Calculated properties

Within r²SCAN, VTa2NbC4 (Pmm2) is found to have a V/N of 10.7 Å³/atom.

BaCaZr₂O₆ (Cmmm, #65) was studied in SevenNet-l3i5 (machine-learned potential), where its V/N equals 14.7 Å³/atom.